Simulation summary

compound  space group  case  functional  result
Sn2La3Na3S8  R3m  -  hybrid DFT (HSE06)  computed energy gap 1.33 eV
Ra2MgF6  Fm-3m  -  hybrid DFT (HSE06)  cell volume per atom 16.1 Å3/atom
In2MgSe2S2  R-3m  -  r²SCAN+rVV10  maximum eigenvalue of the hole effective-mass tensor 25.93 m_e; separation ΔE between the top valence band and the next lower band at the hole band edge 0.21 eV; minimum CB to CB+1 separation ΔE_min around the CBM 1.03 eV; minimum VB1–VB2 splitting over states near the VBM 0.00 eV; magnitude of the exchange splitting of the conduction band edge 0.00 eV; depth of the highest opposite-spin valence state below the valence band maximum 0.00 eV
lithium calcium silicate  Pmc21  -  DFT (r2SCAN)  ΔE_f -2.90 eV atom⁻¹
PbSr2Na2O5  C2/m  -  hybrid DFT (HSE06)  computed lowest direct bandgap 2.85 eV
Cd2MgAs2  P-3m1  -  r²SCAN+rVV10  ΔE_f -0.34 eV atom⁻¹
FeVP  F-43m  -  DFT (r2SCAN)  net spin moment 0.00 μB per atom
MoTaTe4  R3m  -  r²SCAN+rVV10  ΔE_f -0.34 eV atom⁻¹
ZrUK2O6  Fm-3m  -  DFT (r2SCAN)  cell volume per atom 14.7 Å3/atom
barium azide  P21/m  -  r²SCAN, of the electrons alone, at long wavelengths  optical index n 1.712; birefringence 0.310
cubic CaZrF6  Fm-3m  compare: mixture  DFT (LDA)  LDA equilibrium volume 18.49 Å3/atom; E_form calculated within the LDA -4.028 eV atom⁻¹
Ta4K2O11  R-3c  -  DFT (r2SCAN)  incompressibility 189 GPa
Hg2PbSeS2  P1  -  HSE06+D3  net spin moment 0.00 μB per atom
AgPt5P  P4/mmm  -  DFT (r2SCAN)  mean absorption cross section per unit volume of a small sphere in water at wavelengths from 700 to 1350 nm 4.4 μm² per μm³; mean absorption cross section per unit volume of a small sphere in water at wavelengths from 400 to 700 nm 15.7 μm² per μm³
SrTl2Se2  R-3m  -  DFT (r2SCAN)  electronic contribution to the dielectric constant from r2SCAN 7.39
Li4P2S6  P-31m  -  DFT (LDA)  TDDFT reflectance at 58.4 nm 9.3 %; TDDFT reflectance at 30.4 nm 0.21 %; absorption length at 58.4 nm (TDDFT) 19.8 nm; absorption length at 30.4 nm (TDDFT) 364.2 nm; α⁻¹(30.4 nm)/α⁻¹(58.4 nm) 18.4
Lu4Se3S  R-3m  -  DFT (r2SCAN)  ΔE_f -1.84 eV atom⁻¹
YAlSi  Cmcm  -  r²SCAN+rVV10  crystallographic density D_x 4.09 g cm⁻³; decomposition energy (negative if stable) -9 meV/atom; atomization energy per atom 4.99 eV atom⁻¹; total DOS at the Fermi energy 0.28 per eV per atom
Si2HI  P3m1  -  r²SCAN+rVV10  average in-plane electron effective mass 0.23 m_e
Al2SrSiO6  Cmcm  temperature: 300  Boltzmann equation in PET-MAD, on a structure that the potential relaxed and DFT didn't  orientationally averaged κ_ph at room temperature from the BTE with MLIP force constants 17.41 W/mK; largest principal value of the lattice thermal conductivity tensor at room temperature (machine learning interatomic potential, phonon BTE) 22.13 W/mK; MLIP-BTE phonon thermal conductivity at room temperature, minimised over all directions 8.63 W/mK; MLIP-based Boltzmann-transport lattice thermal conductivity anisotropy (highest/lowest direction) at room temperature 2.56; direction-averaged LTC in the isotopically pure limit at room temperature (MLP-based phonon BTE) 17.50 W/mK; mean frequency-normalised phonon linewidth at room temperature from MLIP-based Boltzmann transport 1.0 %
Ge3F8  C2/m  -  DFT (r2SCAN)  computed energy gap 4.90 eV
AgAuBr4  I4/mcm  -  optB86b-vdW  net spin moment 0.00 μB per atom
CsCl-type AlPd  -  -  DFT (r2SCAN)  net spin moment 0.00 μB per atom
IBr5Cl4  I4  -  rev-vdW-DF2  computed energy gap 0.00 eV
YLaO2Te  Cmcm  -  DFT (r2SCAN)  maximum eigenvalue of the hole effective-mass tensor 2.80 m_e; separation ΔE between the top valence band and the next lower band at the hole band edge 0.89 eV; minimum CB to CB+1 separation ΔE_min around the CBM 0.23 eV; minimum VB1–VB2 splitting over states near the VBM 0.00 eV; magnitude of the exchange splitting of the conduction band edge 0.00 eV; depth of the highest opposite-spin valence state below the valence band maximum 0.00 eV
stannite copper cadmium tin sulfide  I-42m  -  DFT (r2SCAN)  maximum eigenvalue of the hole effective-mass tensor 1.01 m_e; separation ΔE between the top valence band and the next lower band at the hole band edge 0.02 eV; minimum CB to CB+1 separation ΔE_min around the CBM 1.90 eV; minimum VB1–VB2 splitting over states near the VBM 0.00 eV; averaged effective mass of the heavier carrier type (electron or hole) 0.90 m_e
MoNb6C6  R-3  -  DFT (r2SCAN)  cell volume per atom 11.9 Å3/atom
TeO2  P-421m  -  r²SCAN+rVV10  net spin moment 0.00 μB per atom
CoCuLi2O4  R-3m  -  r²SCAN+U  cell volume per atom 8.2 Å3/atom
TaO2(ClO2)  P21  -  DFT (PBEsol)  high-frequency dielectric constant ε_∞ 4.64; wavenumber of the lowest optical phonon at the Γ point 43 cm^-1; top of the phonon spectrum at Γ with the LO–TO correction applied 933 cm^-1; total bandwidth of hyperbolic dispersion 568 cm^-1; wavenumber of the lowest infrared-active vibration 73 cm^-1
calcite LuBO3  R-3c  -  HSE06, on the structure from r²SCAN  HSE06 electronic dielectric constant 3.11
PdNiLu2  P4/mmm  -  DFT (r2SCAN)  logarithmic average phonon frequency ω_log in r2SCAN 10.4 meV; twice the first moment of the Eliashberg function α²F(ω) in r2SCAN 39 meV²